DFT results

Q: What does DD-r2SCAN give for Cd(Si) in α-quartz silicon dioxide (P3₂21, #154) (total spin moment of 0 μB in the 0 charge state and 1 μB in the -1 charge state) (remark: it has rearranged away from the named sites; a lower electronic state was found; the carrier changes its orbital on the way; one vibration describes it poorly; such barriers missed their lab check, and real ones can be far lower)?
A: The ΔEb for e⁻ capture (Marcus), initial charge state 0 is 0.13 eV and the non-radiative hole-capture barrier by Marcus theory, starting from charge state -1 is 0.03 eV.

Q: What does optB88-vdW on rev-vdW-DF2 geometries give for an ordered monolayer of the carboxylic acid C5H10O2 (R-COOH → RCOO* + ½ H2, R = butyl) on bare TiN(100) surface (grafting density 4.48 molecules/nm², 2 per simulation cell) (remark: not checked against measurements)?
A: The energy change per molecule on reaction of the gas with the uncoated surface (negative if energy is released) is -2.87 eV.

Q: What does r2SCAN+rVV10 give for HF adsorbed on Si0.5Ge0.5(100)-(2×1), with one Cl on each dimer atom (coverage 0.82 per nm², intact) (remark: one random arrangement of the alloy)?
A: The shortest hydrogen bond donated by the adsorbate's F-H group, H···Cl distance is 2.07 angstrom and the largest change in F-H bond length on adsorption is 0.025 angstrom.

Q: What does HSE06-D3//r2SCAN+rVV10 give for In(acac)3 adsorbed on fluorinated bixbyite In2O3(111), with 10.1 F per nm² (intact molecule, surface coverage 0.56 nm^-2) (remark: not checked against measurements; partly dissociated, with a bond stretched by over 18%; one of several forms of this termination)?
A: The binding energy to the surface (negative if bound) is -2.36 eV.

Task: estimate the transition-state theory with Eckart tunneling on PW6B95-D3(BJ)//ωB97X-D3(BJ) result for the gas-phase ligand-exchange reaction TaF₅ + Si₂H₆ → TaHF₄ + SiH₃SiH₂F (remark: not checked against measurements).
Answer: log₁₀ of the rate coefficient in cm³ molecule⁻¹ s⁻¹ at 100 °C in the high-pressure limit -23.2, log₁₀ of the rate coefficient in cm³ molecule⁻¹ s⁻¹ at 200 °C in the high-pressure limit -21.3, log₁₀ of the rate coefficient in cm³ molecule⁻¹ s⁻¹ at 300 °C in the high-pressure limit -20.0 and log₁₀ of the rate coefficient in cm³ molecule⁻¹ s⁻¹ at 400 °C in the high-pressure limit -19.1

Q: What does r²SCAN give for non-crystalline In-Zn oxide with In and Zn in a 1:1 molar ratio (remark: a learned potential made the glass)?
A: The share of linked metal-oxygen polyhedra that share a corner is 77 %, the share of linked metal-oxygen polyhedra that share an edge is 22 % and the share of linked metal-oxygen polyhedra that share a face is 0 %.

Task: estimate the B2GP-PLYP-D3(BJ)//ωB97X-D3(BJ) result for the NCO⁻ + AlH₂ fragmentation channel in DEA to gaseous AlH₂(NCO) (remark: not checked against measurements).
Answer: 0 K thermochemical limit for the reaction 1.85 eV

Task: estimate the rev-vdW-DF2//r2SCAN+rVV10 result for the removal of one surface atom as H2O(g) on rearranged OH-bearing amorphous Al₂O₃ surface at an adsorbed HF coverage of 7.2 nm⁻² (1.11 nm² surface cell) (remark: not checked against measurements; a rebuilt layer, which a real surface needn't reach; an upper bound; one patch of a glass that a learned potential made).
Answer: removal energy at the easiest site found, with any ligands taken from the surface 0.70 eV